Within DFT (r2SCAN), WB [P2_1/m, No. 11] is found to have a density of states within about 0.4 eV of the Fermi energy of 0.365 states/eV per atom.

Within vdW-DF-C09, Fe2Ni4MgHgN2 [I4/mmm, No. 139] is found to have a density of states within about 0.4 eV of the Fermi energy of 0.874 states/eV per atom, a spin polarization near EF of -27.12 % and a maximum site-projected spin moment of 2.099 Bohr magnetons.